1. non-crystalline In-Ga oxide of metal composition In:Ga = 1:1, O atom (bonded to 1 In and 2 Ga; 3.64 Å from the defect) at an O vacancy holding one H (charge +1; as H on metal; the missing O was bonded to 4 In; nearest metals In at 2.2 Å, In at 2.3 Å, In at 2.4 Å, In at 2.5 Å and In at 3.7 Å): LAK on r2SCAN geometries (remark: such values missed their lab check; a learned potential made the glass) electric quadrupole coupling constant C_Q of the O-17 nucleus 4.18 MHz
2. a free-standing (111) film of 5 cation layers cut from cubic P-43m HfO2, with 2 × (O replaced by NH) on each face per 44 Å² cell: r2SCAN on r2SCAN+rVV10 geometries (remark: not checked against measurements) energy of the uncleaved crystal above the bulk monoclinic phase (space group P21/c) 176.4 meV per cation
3. O interstitial in amorphous In2O3, at a site where it rests at charge 0 as a peroxide ion, with O bonded to In at 2.13 Å, and O bonded to In at 2.11 Å, In at 2.17 Å: hybrid DFT (HSE06) (remark: a learned potential made the glass; not checked against measurements, and a related check on crystals missed; a single hole may be bound too weakly; one site in one model; includes a lasting rearrangement of the glass) effective correlation energy U_eff -0.67 eV
4. gas-phase dissociation ZrCpH3⁻ → ZrCpH2⁻ + H: ωB97M-V//ωB97X-D3(BJ) (remark: not checked against measurements) dissociation energy (T = 0 K) 3.11 eV
5. α-quartz SiO2(10-10) with 7.6 vicinal silanols per nm², etch step (*O)3Si(OH) + HF(g) + NH3(g) → (*O)2SiF(OH) + *OH + NH3(g) (HF breaking the Si-O back bond, with NH3 as the proton's relay), 1.31 nm² supercell: HSE06-D3(BJ)//r2SCAN+rVV10 computed electronic gap of the starting thin slab model, counting surface states 7.54 eV, highest occupied level of the slab relative to the vacuum level before reaction -9.41 eV, energy of the lowest unoccupied state of the initial slab, referenced to vacuum -1.87 eV, computed thin-slab band gap including surface states after the reaction step and removal of any gaseous product 7.39 eV, E_HOMO of the reacted slab (E_vac = 0, any gas product removed) -9.12 eV, position of the slab's lowest empty electronic level after the step and loss of any gaseous product (vacuum level set to zero) -1.73 eV
6. a-Si2N2O (NH2: 1.7 nm⁻², OH: 3.4 nm⁻², NH: 3.4 nm⁻²), reaction O-H* + Ru(EtCp)2 → O-Ru(EtCp)* + EtCpH (Ru(EtCp)2 = bis(ethylcyclopentadienyl)ruthenium), lateral cell area 1.18 nm², under 10 Pa of gas: transition-state theory on ωB97M-V//r2SCAN+rVV10 (remark: r2SCAN+rVV10 missed its lab check on sticking probabilities; its edge-sharing tetrahedra may be unusually reactive; one patch of a glass that a learned potential made; the slab has a lower form) log10 of the site-normalized net reaction rate in s⁻¹ at 150 °C, with competing channels neglected -21.1, log10 of the site-normalized net reaction rate in s⁻¹ at 250 °C, with competing channels neglected -16.2, log10 of the site-normalized net reaction rate in s⁻¹ at 350 °C, with competing channels neglected -13.4, log10 of the site-normalized net reaction rate in s⁻¹ at 450 °C, with competing channels neglected -11.6
7. InGaZnO4 (amorphous, low density, 4.75 g/cm³), O atom (bonded to 1 In and 2 Zn; 2.81 Å from the defect) at an O vacancy (charge +2; the missing O was bonded to 3 In; nearest metals In at 2.4 Å, In at 2.6 Å, In at 2.9 Å, Zn at 3.1 Å and In at 4.0 Å): HSE06 on r2SCAN geometries (remark: such values missed their lab check; a learned potential made the glass) electric quadrupole coupling constant C_Q of the O-17 nucleus 6.75 MHz
8. single-atom Ga on a free-standing graphene monolayer with a C divacancy: rev-vdW-DF2 on r2SCAN+rVV10 geometries (remark: not checked against measurements; a trap on the path costs more to leave; leaving the opening costs more) activation energy for penetration of the sheet from the site where it lands 0.55 eV
9. non-crystalline In-Zn oxide of metal composition In:Zn = 1:3, O atom (neighbours Zn at 1.90 Å (which has 4 O), Zn at 1.98 Å (4 O), In at 2.13 Å (5 O), In at 2.57 Å (6 O)), quenched, defect-free, sample ID 3, 1 eV broadening applied, energy calibrant: measured ZnO peak: LAK with a full core hole on r2SCAN geometries (remark: such values missed their lab check; a learned potential made the glass) onset energy of the oxygen K-edge NEXAFS spectrum at the 0.25 Mb level 531.71 eV, intensity-weighted mean energy of the O K-edge absorption (528–548 eV) 538.20 eV, 1st peak energy in O K-XANES (of 2 peaks) 534.0 eV, hν at the 2nd of 2 O K-edge absorption maxima 543.3 eV
10. aqueous Ge–H oxidation of germanium, modeled as a Ge(GeH3)F2-H cluster, with H2O2 as the oxidant, stepwise oxidative pathway, 1 M etchant, 3 added explicit waters: r2SCAN-D4/SMD//B3LYP-D4 (remark: this method missed its lab check; in ωB97M-V/SMD it lies below a neighboring minimum, so is no barrier from that side) ΔG(separated reactants → TS1) for Ge-O formation with 2 H transfers at 25 °C 29.3 kJ/mol
11. non-crystalline In–Ga–Zn oxide with [In]:[Ga]:[Zn] = 10:1:1, O atom (neighbours Ga at 1.86 Å (which has 4 O), In at 2.08 Å (3 O), In at 2.10 Å (4 O); 3.23 Å from the defect) at an O vacancy holding one H (charge 0; as H on metal; the missing O was bonded to 3 In; nearest metals In at 2.1 Å, In at 2.1 Å, In at 3.1 Å, In at 3.7 Å and Ga at 3.7 Å): LAK on r2SCAN geometries (remark: not checked against measurements; a learned potential made the glass; it may ionize in a larger cell; this form is never the stable one in HSE06) ¹⁷O a_iso -75.1 MHz, principal value of A(¹⁷O) with the smallest magnitude -68.0 MHz, intermediate-magnitude principal component of the oxygen-17 hyperfine interaction -68.3 MHz, largest-magnitude ¹⁷O A-tensor principal component -88.8 MHz
12. bond scission of adsorbed CNC(CH3)NC that gives CNC(CH2)NC* and H* on ruthenium (0001): rev-vdW-DF2 breaking C-H bond distance at the TS 1.53 Å, ν_imag of the transition state (magnitude, slab frozen) 969 cm⁻¹, net adsorbate charge at the transition state from Bader analysis -1.27 e, E_ZPE(TS) − E_ZPE(IS) -0.14 eV
13. cubic yttrium oxide (space group Ia-3), Zn in an interstitial position (Zn_{i}): DFT (r2SCAN) (remark: the guest may have taken a host atom's site) d_NN(Zn–O) at q = -2 2.35 Å
14. [Ag(NH3)3]+ in water, T-shaped, singlet: ωB97M-V/SMD//B3LYP-D4 with 12 explicit outer waters net IAO charge on the outer-sphere waters 0.15 e
15. elementary step MoO2Br2* + H* ⟶ MoO2Br* + HBr* on H-precovered Mo(110) at 10.7 H per nm², 1.12 nm² surface supercell: rev-vdW-DF2 (remark: this method missed its lab check on clean surfaces' barriers; it may split as it lands; only an estimate, as no saddle converged) activation energy relative to the separately adsorbed reactants 2.75 eV
16. (Gd, Ta) co-doped monoclinic ZrO2 (P21/c) with 6.25% Gd and 6.25% Ta on the cation sites, zero pressure, one Zr28Gd2Ta2O64 SQS: DFT (r2SCAN) (remark: not checked against measurements) shortest pseudocubic lattice parameter 5.164 Å, length of the middle pseudocubic axis 5.237 Å, longest pseudocubic axis 5.340 Å